Simulation summary

ordered InP0.5As0.5 in F-43m was studied in GFN1-xTB (tight binding), where its volume equals 27.2 Å³/atom.